The vacancy left by removing a top Cu atom (originally bonded to 3 Br) and 1 Br on CuBr(110) surface (lateral cell area of 1.78 nm²) was studied in HSE06-D3(BJ)//r²SCAN+rVV10 (remark: not checked against measurements; the whole slab distorted, so it may not be the real surface), where its change in energy once the other metal atoms can change sites equals 0.18 eV.